Simulation summary

When orthorhombic Cu2GeSe3 [No. 44] (+0.5% biaxial strain in the (001) plane) is calculated with r²SCAN (remark: without LO-TO splitting), the highest-frequency Γ mode without LO–TO splitting is 267 1/cm.
When ordered HgSe0.4Te0.6 [No. 160] (-0.75% uniaxial strain along [1-100]) is calculated with Stillinger-Weber (force field), the V/N is 31.3 Å^3/atom.
When Zr3PtCu2Al3 [No. 189] is calculated with rMS-RPBEl, the formation energy from the elements is -0.70 eV/atom.
We ran LDA on Ca3Nb2O8 [R-3m] (remark: doubtful: it includes the strain energy of another functional's geometry) and found that its formation energy from the elements is -3.20 eV/atom.
We ran r²SCAN+rVV10 on MgYInSiO6 [R3] and found that its ΔH_mix relative to MgY2SiO6 (R-3) and MgIn2SiO6 (R-3) is 12.91 meV atom⁻¹.
We ran rMS-RPBEl on InAl3AsP3 [R3m] and found that its calculated band gap is 1.47 eV.
We ran r²SCAN on Ba2Pb2SbSe2Br [No. 139] and found that its orientationally averaged effective hole mass (harmonic average) is 0.398 m_0 and its highest Γ-point phonon frequency of the simulation cell is 149.1 1/cm.
We ran GGA-PBEsol on TiTa3Si2 [No. 42] (+0.5% biaxial strain in the (001) plane) (remark: without LO-TO splitting) and found that its highest-frequency Γ mode without LO–TO splitting is 436 1/cm.